Calculated properties

r2SCAN predicts that Sr2YHfO6 in P21/c has an electronic DOS at the Fermi energy of 0.71 per eV per atom.
r2SCAN gives HfPdZr in P4/mmm an electronic DOS at the Fermi energy of 0.57 per eV per atom.
r2SCAN predicts that B8Cr2ScY in Pmc2_1 has an electronic DOS at the Fermi energy of 0.040 per eV per atom.
r2SCAN predicts that Ir5Ni in Cmmm has an electronic DOS at the Fermi energy of 1.00 per eV per atom.
r2SCAN+U gives BiCr2O8Ti in Cmmm an electronic DOS at the Fermi energy of 0.19 per eV per atom.
r2SCAN+rVV10 gives SrY5Te6 in C2/m an electronic DOS at the Fermi energy of 0.47 per eV per atom.
r2SCAN predicts that CuPd2Sc in P4/mmm has an electronic DOS at the Fermi energy of 0.25 per eV per atom.
r2SCAN predicts that Cr5RuTa6 in Immm has an electronic DOS at the Fermi energy of 0.64 per eV per atom.